{"compound": "Al3Sc", "space_group": "Pm-3m", "system": "Hf incorporated on the Al sublattice (HfAl), chemical potentials bounded by the elemental phases or spontaneous vacancy formation, competing compounds not considered", "method": "PBEsol on r2SCAN geometries", "remark": "not checked against measurements", "heat of solution of bulk hafnium at the Al-rich limit [eV]": 1.19, "heat of solution of bulk hafnium at the Sc-rich limit [eV]": 0.56}
{"compound": "B2Ti", "space_group": "P6/mmm", "system": "Ru incorporated on the Ti sublattice (RuTi)", "method": "r²SCAN", "remark": "not checked against measurements; may not be converged with the cell's size", "defect formation energy of dissolved Ru, chemical potentials fixed by bulk Ru and bulk Ti [eV]": 4.09}